Calculations on LiPtRhF6 (No. 163) with r2SCAN yield a ΔHf of -1.82 eV/atom. With r2SCAN, we obtain for CoNiGe (No. 194) a ΔHf of -0.13 eV/atom. Calculations on VOF2 (I41) with r2SCAN+U yield a ΔHf of -2.75 eV/atom. With r2SCAN+rVV10, we obtain for RbXeBr3 (No. 198) a ΔHf of -0.74 eV/atom. With r2SCAN+rVV10, we obtain for Ba3PtSe5 (No. 193) a ΔHf of -1.59 eV/atom. With r2SCAN+rVV10, we obtain for CsLiZnS2 (No. 16) a ΔHf of -1.36 eV/atom. With PBE, we obtain for FeNi4Al3 (No. 229) a ΔHf of -0.49 eV/atom. With r2SCAN, we obtain for TmNi4In2 (No. 139) a ΔHf of -0.20 eV/atom.